According to r2SCAN, HfIrRh2 [P4/mmm] has an average Fermi velocity of 4.763 10⁵ m/s, an unscreened plasma energy averaged over polarisation directions of 6.195 eV, an in-plane Drude plasma frequency of 5.992 eV, a bare c-axis plasma frequency ω_p,c of 6.583 eV, a mean ρ_0 × λ over crystal directions of 7.713 10⁻¹⁶ Ω m² and a product of resistivity and electron mean free path in the ab plane of 8.226 10⁻¹⁶ Ω m².
According to PBEsol, Ca1 Sb1 Sn2 [P4/mmm, No. 123] (-1.5% biaxial strain parallel to (001)) (remark: doubtful) has an average Fermi velocity of 7.401 10⁵ m/s and an E_strain of 3.702 meV/atom.
At the HSE06 level, Ga1 In1 Zn2 [P4/mmm, No. 123] (remark: doubtful) shows an average Fermi velocity of 11.05 10⁵ m/s.
At the r2SCAN level, AlGeS2 [R-3m] (on the lattice of AlSnS2) shows an average Fermi velocity of 4.923 10⁵ m/s, an unscreened plasma energy averaged over polarisation directions of 3.682 eV, an in-plane Drude plasma frequency of 3.986 eV, a bare c-axis plasma frequency ω_p,c of 2.981 eV, a mean ρ_0 × λ over crystal directions of 28.72 10⁻¹⁶ Ω m² and a product of resistivity and electron mean free path in the ab plane of 25.30 10⁻¹⁶ Ω m².
According to HSE06, Si2 Ta1 Zn1 [P4/mmm, No. 123] (using the TaZnAl2 cell parameters) (remark: doubtful) has an average Fermi velocity of 6.216 10⁵ m/s.
According to r2SCAN, Al1 Cu1 Ni1 Pt1 [Pmmm, No. 47] (remark: doubtful) has an average Fermi velocity of 4.508 10⁵ m/s.
According to HSE06, C1 Cd1 Hf2 [R-3m, No. 166] (remark: doubtful) has an average Fermi velocity of 5.463 10⁵ m/s.
According to r2SCAN, Al1 Nb2 Ta1 [P4/mmm, No. 123] (remark: doubtful) has an average Fermi velocity of 3.231 10⁵ m/s.
At the r2SCAN level, Ga1 In1 [P4/mmm, No. 123] (using the InSn cell parameters) (remark: doubtful) shows an average Fermi velocity of 12.86 10⁵ m/s.
According to r2SCAN+D3(BJ)-ATM, Ag1 Pd3 [Pm-3m, No. 221] (remark: doubtful) has an average Fermi velocity of 3.132 10⁵ m/s.
At the r2SCAN level, PdNiAuIn [Pmmm] (-2% biaxial strain in the (001) plane) (remark: doubtful) shows an average Fermi velocity of 4.423 10⁵ m/s.
According to MS2, titanium monosilicide [P4/mmm, No. 123] (using the TiAl cell parameters) (remark: doubtful) has an average Fermi velocity of 4.243 10⁵ m/s.